Computed values

[DD-PBE0 on HSE06 geometries] bixbyite In2O3 in Ia-3, N on O's site next to a vacancy of In, charge 0, spin 1, on the In site with 6 O at a mean 2.19 Å, about C1 symmetry, nucleus: In with 5 O at 2.10 to 2.20 Å and 1 N at 2.54 Å, 2.54 Å from the atom with the most spin: quadrupolar coupling constant CQ of ¹¹⁵In = 271 MHz, N↑ − N↓ in the atom's Voronoi cell = 0.028 electrons